Computed values

With GGA-PBEsol, we obtain for y-Y2Si2O7 ((001)-plane biaxial strain: -1%) a ΔE vs. the undeformed cell of 2.051 meV per atom and an average in-plane stress (tensile positive) of -2.358 GPa.
With DFT-LDA, we obtain for hexagonal GaAuNb (#187) a cell volume per atom of 16.1 Å^3/atom.